First-principles data

When MgVCu4Al2 [P4/mmm] is calculated with r²SCAN, the V/N is 13.3 Å³/atom.

When SrMgCu2Zn2 [P-3m1] is calculated with r²SCAN, the 3d orbital population per Cu atom (occupied states) is 9.9, the mean energy of the filled copper 3d states measured from the Fermi level is -3.05 eV, the 3d orbital population per Zn atom (occupied states) is 10 and the mean energy of the filled zinc 3d states measured from the Fermi level is -7.38 eV.